Calculated properties

[GGA-PBEsol] TiSi3C4 (space group P-4m2): hole effective mass (harmonic mean over directions) = 0.653 mₑ, Hill shear modulus = 94.66 GPa, E_VRH = 246.0 GPa, elastic modulus C11 = 430.1 GPa, elastic modulus C12 = 42.06 GPa